CsGaP [C2/m] by r2SCAN => bulk modulus 24 GPa